Calculated properties

Crystal  Symmetry  Functional  Volume per atom [Å³ per atom]
AgAsMoO6  P212121  DFT-r2SCAN  13.7